[r2SCAN ΔSCF on r2SCAN+rVV10 geometries] ZnO(0001) (wurtzite, hydroxylated, 5.6 bridging OH/nm²), Cl atom (bonded to Mo, and to Zn of the surface; Cl-Mo 2.69 Å, Cl-surface Zn 2.34 Å) of intact adsorbed MoO2Cl2, coverage 0.92 per nm² (remark: not checked against measurements; the slab has an unscreened polarization field; partly dissociated, with a bond stretched by over 18%; a bond of the surface opens): ΔEB(Cl 2p3/2) relative to Mo-bonded Cl in MoO2Cl2 gas = -4.61 eV, initial-state term of ΔEB(Cl 2p3/2) relative to Cl attached to Mo in MoO2Cl2 gas = -3.23 eV, Cl 2p3/2 final-state shift (screening part only) vs. Mo-bonded Cl in MoO2Cl2(g) = -1.38 eV
[LDA on r2SCAN+rVV10 geometries] Pca2_1 Hf0.5Zr0.5O2 (101) slab in vacuum (7 cation layers), polar axis c, Hf and Zr in alternate planes, bare (remark: not checked against measurements; includes the effect of the field from its faces' net charge): surface excess energy per unit area relative to the parent crystal, averaged over both sides = 2.035 J m⁻², E_rel (reference: bulk monoclinic P21/c) = 711.3 meV per cation
[DD-PBE0 on HSE06 geometries] 4H-carborundum, vacancy–Ti defect pair (V_C–Ti_Si), 4H polytype, charge +1, spin 1/2, on the hexagonal site of C and the quasi-cubic site of Si, about Cs symmetry, nucleus: Ti with 3 C at 2.00 to 2.13 Å, part of the defect and with the most spin (remark: transition-metal guests' couplings missed their lab check; much of the isotropic part may be the PAW potential's error; the orbital term is left out, and may be large): isotropic hyperfine parameter a for ⁴⁷Ti = 5.56 MHz
[RPBE] C diffusion in bulk bcc W (remark: the same calculation in r2SCAN missed its lab check): energy difference between substitutional C and the most stable state of C there = 1.24 eV, interstitial C energy relative to the most stable C site there = 0.00 eV
[r²SCAN] amorphous In-Ga-Zn-O (In:Ga:Zn = 2:3:1), 24 In atoms, defect-free, quenched sample 2 (remark: such values missed their lab check, which had only other elements; a learned potential made the glass): site-averaged absolute value of C_Q for ¹¹⁵In (all In sites) = 191 MHz, mean indium-115 quadrupolar coupling magnitude C_Q for the 9 atoms with 5 oxygen nearest neighbours = 190 MHz, mean indium-115 quadrupolar coupling magnitude C_Q for the 14 atoms with 6 oxygen nearest neighbours = 191 MHz
[r²SCAN] amorphous In-Ga-Zn oxide (In:Ga:Zn = 4:1:1), In atom (bonded to 5 O; 3.73 Å from the defect) at an O vacancy holding one H (charge +1; as H on metal; the missing O was bonded to 2 In and 2 Ga; nearest metals Ga at 1.8 Å, Ga at 2.0 Å, In at 2.3 Å, In at 2.4 Å and Ga at 3.4 Å) (remark: such values missed their lab check, which had only other elements; a learned potential made the glass): ¹¹⁵In quadrupolar coupling constant C_Q = -220 MHz, EFG tensor asymmetry = 0.63
[r²SCAN] Ti solute atom at the [001] symmetric tilt Σ5 (210) grain boundary in face-centred cubic Rh, substituting for Rh 1.8 Å from the boundary plane, one solute atom per 0.81 nm² (remark: this method missed its lab check): segregation energy from substitutional solution in bulk rhodium (negative when the solute is bound) = -0.01 eV
[r²SCAN] substitutional F on the O site in amorphous In-Ga-O (In:Ga = 1:2), charge -1, as a fluoride ion, with two electrons trapped near it, with F bonded to Ga at 2.13 Å, Ga at 2.16 Å, In at 2.23 Å (remark: a learned potential made the glass): highest harmonic wavenumber of the defect with the host atoms frozen = 315 cm-1, QTAIM charge of that F atom = -0.82 e
[harmonic transition-state theory on optB88-vdW//rev-vdW-DF2] the reaction CH3CH2OH* → CH3CHOH* + H* on Ru(0001) precovered with 1.3 PhEt per nm², 1.59 nm² cell, PhEt: ethylbenzene (remark: the same calculation in rev-vdW-DF2 missed its lab check on clean surfaces' barriers): log10 of the forward rate coefficient in s⁻¹ at 200 °C = 4.3, log10 of the forward rate coefficient in s⁻¹ at 300 °C = 5.7, log10 of the forward rate coefficient in s⁻¹ at 400 °C = 6.8, lg(k_rev/s⁻¹) at 300 °C, site-normalised, unit coverages = 5.1
[HSE06 on r2SCAN geometries] InGaZnO4 in the amorphous phase, O atom (bonded to 2 In and 1 Ga; 2.95 Å from the defect) at an O vacancy (charge 0; the missing O was bonded to 1 In and 3 Zn; nearest metals In at 1.6 Å, Zn at 1.8 Å, Zn at 2.2 Å, Zn at 2.6 Å and In at 3.2 Å) (remark: such values missed their lab check; a learned potential made the glass): ¹⁷O quadrupolar coupling constant C_Q = -3.41 MHz
[r²SCAN] cubic indium(III) phosphide [F-43m], cleavage fracture on (110) planes, cut between atomic planes 2.09 Å apart, with In and P outermost on both sides (remark: on a k-mesh that may miss the band edges): calculated Eg with the two halves rigidly pulled apart by 0.15 Å = 0.96 eV, calculated Eg with the two halves rigidly pulled apart by 0.3 Å = 0.90 eV, calculated Eg with the two halves rigidly pulled apart by 0.45 Å = 0.85 eV, calculated Eg with the two halves rigidly pulled apart by 0.6 Å = 0.80 eV, calculated Eg with the two halves rigidly pulled apart by 0.64 Å = 0.79 eV, calculated Eg with the two halves rigidly pulled apart by 0.8 Å = 0.75 eV
[r2SCAN+rVV10] reconstruction of the F-bearing fluorinated (-111) facet of m-ZrO2, with 3.0 O removed per nm² and 2 F put in place of each, 1.33 nm² cell (remark: a rebuilt layer, which a real surface needn't reach): mean net atomic charge (Bader) before modification, surface Zr that gains 1 added F neighbors = 2.75 e, post-modification mean Bader charge of surface Zr bound to 1 added F = 2.76 e, initial average length of the back bonds to fluorine and oxygen left intact by the modification, for surface zirconium that binds 1 of the introduced fluorine atoms = 2.149 Å, mean bond distance ⟨r⟩ after surface treatment for the surviving backbonds to F and O of a surface Zr atom with 1 newly attached F = 2.157 Å
[r2SCAN+rVV10] wurtzite AlN co-doped with Mg (8.33% of cation sites) and Hf (8.33% of cation sites), (0001) film at +1% biaxial strain, one quasi-random Al40Mg4Hf4N48 cell: mean Z* of Al normal to the c axis = 2.57 e, average cc component of the Born effective charge tensor of Al = 2.74 e, mean Z* of Mg normal to the c axis = 1.83 e, average cc component of the Born effective charge tensor of Mg = 2.07 e, mean Z* of Hf normal to the c axis = 3.49 e, average cc component of the Born effective charge tensor of Hf = 4.09 e
[GGA-PBEsol] Hf (hcp) bicrystal with a (10-12) symmetric tilt boundary, rotation axis [1-210] (remark: the same calculation in r2SCAN missed its lab check): grain boundary formation energy = 0.409 J m⁻²
[r2SCAN+rVV10] BF3/c-TaN(100), clean surface, distorted, coverage 0.65 per nm², intact (remark: the thin slab distorts; the surface is metastable, as it has a lower form): total Bader charge summed over the adsorbate atoms, net of nuclear charge = -0.06 e, change in work function on adsorption (ΔΦ) = 0.46 eV
[HSE] γ-indium(II) selenide, I at the Se position (I_Se), on the 3a site with 3 In neighbours at a mean 2.65 Å, with the pure elements as reservoirs (remark: not checked against measurements): formation energy with the Fermi level at midgap = 0.94 eV, stable charge state q at midgap EF = 1 e, defect formation energy of the +1 charge state for EF at the valence band edge = 0.36 eV